Computed values

Formula, Space group, System, observed, Theory, Remark, Result
Cs5Nb2S4Cl9, Immm, -, -, PBEsol+DMFT, -, largest screened d-shell local moment in the paramagnetic phase 0.000 μ_B; maximum equal-time d-shell moment 1.563 μ_B
orthorhombic Cu3AgSr2Sb4, C222, "Ba-on-Sr substitution, 1 of 6 replaced", -, PET-OMat-S (machine-learned potential), -, ΔE_sub -0.16 eV
chalcopyrite silver aluminium diselenide, -, -, band gap = 2.55 eV (chalcopyrite), BEEF-vdW, -, calculated widest gap in the density of states around EF 1.384 eV; calculated occupied-unoccupied gap 1.384 eV
tetragonal GeSiC, I4_1md, "(110) face, t_film = 7.1 Å", -, rev-vdW-DF2, -, EA 4.81 eV
La2Pd5Zn2, P4/mmm, "neutral Zn vacancy, 36-atom cell, from the pure elements", -, r2SCAN+SOC, doubtful: it includes the strain energy of another functional's geometry, E_form 1.21 eV
orthorhombic PdPt2Fe6Mn3, Pmm2, -, -, PBEsol+DMFT, -, largest screened d-shell local moment in the paramagnetic phase 3.786 μ_B; maximum equal-time d-shell moment 3.901 μ_B
orthorhombic GaCa2Si, Amm2, "(010) face, t_film = 6.6 Å", -, r²SCAN, -, electronic density of states near the Fermi level (within about 0.2 eV) 0.535 states/eV per atom
Mn6ZnGeN2, P4/mmm, "Co substituting for Zn, 1 in 4", -, GGA-PBEsol, -, ΔE_sub 0.95 eV